Computed values

| Compound | Space group | Method | Remark | Result |
|---|---|---|---|---|
| KZn2AlO4 | I-42m, #121 | GGA-PBEsol | - | Hill shear modulus 42.32 GPa; isotropic Young's modulus in the Voigt–Reuss–Hill (VRH) scheme 112.2 GPa; c$_{11}$ 212.1 GPa; c$_{12}$ 107.4 GPa; c$_{13}$ 93.35 GPa |
| Hf3ZrBi2P2 | P3m1 | PET-OMAD-S (machine-learned potential) | without LO-TO splitting | top zone-centre optical mode 387 cm^-1 |